{"compound": "CaS", "space_group": "Fm-3m, cubic", "system": "at the lattice parameters of SrS", "method": "r²SCAN", "mean distance to the nearest neighbour [Å]": 3.024, "mean distance from the Ca site to its 6 nearest neighbours [Å]": 3.024}
{"compound": "Ba2Hf2P3Cl3", "space_group": "P-6m2", "system": "-4.5% biaxial strain in the (0001) plane, other dimensions held", "method": "PBEsol", "mean distance to the nearest neighbour [Å]": 2.690, "shortest distance from Hf to its first shell of neighbours [Å]": 2.547, "longest distance from Hf to its first shell of neighbours [Å]": 2.734}
{"compound": "WVN2", "space_group": "P4/mmm, tetragonal", "system": "at the lattice parameters of ZrVN2", "method": "PBEsol", "mean distance to the nearest neighbour [Å]": 2.178, "mean distance from the W site to its 6 nearest neighbours [Å]": 2.181}
{"compound": "Sn2C3Si3", "space_group": "Cm", "system": "+2.25% uniaxial strain along [001], other dimensions held", "method": "r²SCAN", "mean distance to the nearest neighbour [Å]": 1.925, "shortest distance from C to its first shell of neighbours [Å]": 1.543, "longest distance from C to its first shell of neighbours [Å]": 2.255}
{"compound": "WSnS4", "space_group": "P-6m2, hexagonal", "system": "at the lattice parameters of WSnSe4", "method": "rev-vdW-DF2", "mean distance to the nearest neighbour [Å]": 2.558, "mean distance from the S site to its 3 nearest neighbours [Å]": 2.558}
{"compound": "ZnSc2S4", "system": "2D form", "method": "PBE", "mean distance to the nearest neighbour [Å]": 2.397, "height between the outermost atoms [Å]": 9.458, "lattice constant a [Å]": 3.880, "mean distance from the Sc site to its first shell of neighbours [Å]": 2.551}
{"compound": "ZnY6Ag", "space_group": "P-6m2, hexagonal", "system": "at the lattice parameters of MgY6Ag", "method": "PBE", "mean distance to the nearest neighbour [Å]": 3.360, "mean distance from the Zn site to its 12 nearest neighbours [Å]": 3.424}
{"compound": "TiCl4", "space_group": "P2/c", "system": "on the lattice of HfCl4", "method": "PBE+D3(BJ)", "mean distance to the nearest neighbour [Å]": 2.268, "mean distance from the Ti site to its 6 nearest neighbours [Å]": 2.384}